- Ba3Hg(PF6)8 (Amm2), (011) surface: r2SCAN meta-GGA specific surface energy 0.1 J m-2
- Sr₃SbBr₃ (Pmma, No. 51): r2SCAN meta-GGA volume per atom 38 Å3/atom